DFT results

1. Ba2CrNbO6 [Fm-3m]: DFT-PBE volume 13.2 Å³ per atom